Calculated properties

Crystal & Space group & Method & Result \\
\hline
CaHfRu6B4 & Pmmm, orthorhombic & r2SCAN & formation energy -0.4 eV atom⁻¹ \\
YBiTe & P4/nmm, tetragonal & rev-vdW-DF2 & net magnetization 0.0 μB per atom \\
iridarsenite (IrAs2) & - & r2SCAN & ε_∞ 18.21; lowest optical phonon frequency 105 cm⁻¹; maximum phonon frequency ω_max at Γ (with NAC) 318 cm⁻¹; maximum principal refractive index n_max 4.42; ⟨Z*⟩(Ir) -5.08 e \\
BaAg2Se2 & P-3m1 & r2SCAN+rVV10 & m_h* along the heaviest direction 1.04 m_0; VB1–VB2 splitting at the VBM 0.00 eV; smallest splitting between the lowest and next conduction bands near the conduction band minimum 1.40 eV; smallest energy separation to the next band among states near the valence band maximum 0.00 eV; energy separation between the CBM and the opposite-spin conduction band edge 0.00 eV; energy separation between the VBM and the opposite-spin valence band edge 0.00 eV \\
NaSbS2 & R-3m, rhombohedral & r2SCAN & ε_∞ 8.73; lowest optical phonon frequency ω_opt(Γ) 18 cm⁻¹; maximum phonon frequency ω_max at Γ (with NAC) 287 cm⁻¹; mean infrared-active phonon frequency 18 cm⁻¹ \\
NaBaP & P-62m, hexagonal & r2SCAN, for one domain at 0 K & absolute c-axis piezoelectric strain coefficient d_33 0.0 pC/N \\
LiYCu2Ga2 & Cmmm, orthorhombic & r2SCAN & calculated E_g 0.0 eV \\
Ba4Ti3Si3O16 & Cm, monoclinic & HSE06 & calculated E_g 5.7 eV \\